## PbS (Cmcm), (111) surface, ending in PbS over PbS, from the bulk band edges
HSE06 results
valence band maximum below the vacuum level: 5.11 eV
observed: PbS (Fm-3m): ionisation energy 5 eV (photoemission threshold)

## (210)-oriented Ca<sub>3</sub>ZnO<sub>4</sub> surface (P4/mmm, tetragonal), terminated by Ca<sub>2</sub>O<sub>2</sub> over CaZnO<sub>2</sub>, from the bulk band edges
HSE06 results
valence band maximum below the vacuum level: 4.17 eV

## LiCaMgSiN3 (C2/m), (11-2) surface, ending in Li over MgSiN, from the bulk band edges
HSE06 results
valence band maximum below the vacuum level: 3.77 eV

## (010)-oriented CaCTeO<sub>5</sub> surface (Pbca, orthorhombic), terminated by O over Te, from the bulk band edges
r2SCAN results
valence band maximum below the vacuum level: 7.27 eV

## (112)-oriented Ag<sub>3</sub>In(PO<sub>4</sub>)<sub>2</sub> surface (C2/m, monoclinic), terminated by O over O, O and O, from the bulk band edges
r2SCAN results
valence band maximum below the vacuum level: 6.06 eV

## (001)-oriented Sr<sub>3</sub>SnS<sub>4</sub> surface (I4/mmm, tetragonal), terminated by Sr<sub>2</sub>S<sub>2</sub> over SrSnS<sub>2</sub>, from the bulk band edges
HSE06 results
valence band maximum below the vacuum level: 3.17 eV

## (100)-oriented C<sub>8</sub>H<sub>8</sub>BF<sub>2</sub>LiN<sub>2</sub>O<sub>4</sub> surface (P2<sub>1</sub>/m, monoclinic), terminated by F (out of C<sub>2</sub>F) over B, O<sub>2</sub>F, 2 C, 2 H, 2 O, 2 H, 2 H, 2 C, Li, 2 C (out of C<sub>2</sub>F) and C<sub>2</sub>H<sub>2</sub>, from the bulk band edges
HSE06 results
valence band maximum below the vacuum level: 9.36 eV

## (0001)-oriented ilmenite-type MgGeO<sub>3</sub> surface (R-3, rhombohedral), terminated by Mg over 3 O, from the bulk band edges
HSE06 results
valence band maximum below the vacuum level: 6.68 eV

## (10-14)-oriented SrHf<sub>4</sub>(AsO<sub>4</sub>)<sub>6</sub> surface (R-3, rhombohedral), terminated by O over Hf<sub>2</sub>O<sub>2</sub>, from the bulk band edges
HSE06 results
valence band maximum below the vacuum level: 8.73 eV

## (001)-oriented CsMgCl<sub>3</sub>·6H<sub>2</sub>O surface (C2/c, monoclinic), terminated by half a layer of CsCl<sub>2</sub> over H, from the bulk band edges
r2SCAN results
valence band maximum below the vacuum level: 6.93 eV

## Ba2CaSeO6 (Fm-3m), (100) surface, ending in O over 2 Ba, from the bulk band edges
r2SCAN results
valence band maximum below the vacuum level: 4.19 eV

## (10-14)-oriented CoSn(BO<sub>3</sub>)<sub>2</sub> surface (R-3, rhombohedral), terminated by 2 O over CoSnB<sub>2</sub>O<sub>2</sub>, from the bulk band edges
r2SCAN+U results
valence band maximum below the vacuum level: 7.39 eV

## LiCaGaN2 (P21/c), (010) surface, ending in LiN over CaGaN, from the bulk band edges
r2SCAN results
valence band maximum below the vacuum level: 3.35 eV

## (10-10)-oriented HgCdTe<sub>2</sub> surface (P3m1, trigonal), terminated by half a layer of HgTe over CdTe, from the bulk band edges
r2SCAN+rVV10 results
valence band maximum below the vacuum level: 5.19 eV

## ivsite (Na<sub>3</sub>(HSO<sub>4</sub>)(SO<sub>4</sub>)), (001)-oriented surface, terminated by O over Na (out of NaO), O (out of NaO) and SO, from the bulk band edges
r2SCAN results
valence band maximum below the vacuum level: 6.57 eV

## (010)-oriented clinopyroxene CaFeGe<sub>2</sub>O<sub>6</sub> surface, terminated by 2 O over Ca, from the bulk band edges
HSE06 results
valence band maximum below the vacuum level: 5.24 eV